Calculated properties

r2SCAN meta-GGA predicts that antisite Si on the Co sublattice in cubic cobalt disilicide (Fm$\bar{3}$m) has a relaxation volume in a 96-site supercell of 7.2 Å3 and a net atomic charge of antisite Si from Bader analysis of -0.80 e.
RPBE//r2SCAN+rVV10 gives the reaction Zn* + In(CH3)3(g) → [1 In in Zn's place, with 1 CH3 adsorbed]* + Zn(CH3)2(g) at a top Zn atom (originally bonded to 3 O) on pristine wurtzite ZnO(10$\bar{1}$0) (1.34 nm² supercell) (remark: not checked against measurements) an energy change of the conversion reaction of -0.77 eV.
r2SCAN-D4//ωB97X-D3(BJ) predicts that the gas-phase protolysis MoOF4 + HN(CH3)2 → MoO(N(CH3)2)F3 + HF (remark: the same calculation in ωB97M-V missed its lab check on transition metals' reaction enthalpies) has a Δ$_{r}$H(298 K) of 10.6 kJ mol⁻¹.
RPA@PBEsol//r2SCAN+rVV10 predicts that EtSH adsorbed on bare cubic TaN(100), distorted (undissociated, 0.65 molecules/nm²) (remark: not checked against measurements; the program warned about an electronic state; the thin slab distorts; the surface is metastable, as it has a lower form) has an adsorption energy (negative if bound) of -0.97 eV.